Calculated properties

gaseous Co(C2Me2)(CO)2(NO), name: (2-butyne)dicarbonyl(nitrosyl)cobalt / ωB97M-V//ωB97X-D3(BJ) (remark: not checked against measurements; the double hybrid and the other functionals disagree; spin-contaminated) / vertical electron affinity EA_v: 0.11 eV / anion vertical electron detachment energy (VEDE): 1.45 eV
gaseous MnMe(CO)3, name: tricarbonyl(methyl)manganese / CCSD(T)//ωB97X-D3(BJ) (remark: not checked against measurements; a ground state's spin is unsure; spin-contaminated) / vertical electron affinity EA_v: 1.27 eV / EA_ad: 1.72 eV
gaseous Cr(C2Me2)(CO)4, name: (2-butyne)tetracarbonylchromium / B2GP-PLYP-D3(BJ)//ωB97X-D3(BJ) (remark: not checked against measurements; spin-contaminated) / vertical electron affinity EA_v: 0.23 eV / EA_ad: 0.84 eV / anion vertical electron detachment energy (VEDE): 1.27 eV
gaseous TiF2(NMe2), name: (dimethylamido)difluorotitanium / CCSD(T)//ωB97X-D3(BJ) (remark: not checked against measurements; this method's vertical and adiabatic electronic energies are in an impossible order, so at least one is poor) / vertical electron affinity EA_v: 0.45 eV
gaseous MnCp2, name: bis(cyclopentadienyl)manganese / CCSD(T)//ωB97X-D3(BJ) (remark: not checked against measurements; a ground state's spin is unsure) / vertical electron affinity EA_v: 0.58 eV / EA_ad: 0.92 eV